Simulation summary

orthorhombic PtPdSi (space group Amm2), (0 1 0) surface plane, 14.9 Å film; DFT (PBEsol) (remark: doubtful: the cells may differ in a second way, such as a distortion that only some of them made, so their differences needn't come from the stated change); surface energy: 2.0 J/m²
A15 Mo3Ge, W_Mo defect, 4.17% W; HSE06 hybrid DFT; D(E) averaged from about 0.4 eV below to about 0.4 eV above E_F: 0.398 states/eV per atom
MgZn6S7 (space group R3m), As substituting for S (site 7 of 7), 1 in 21; r2SCAN meta-GGA; substitutional energy: 3.6 eV
cubic MgTaIrZn (space group F-43m), Cu_Ir defect, 1 in 8; HSE06 hybrid DFT; calculated energy gap between occupied and unoccupied states: 0.000 eV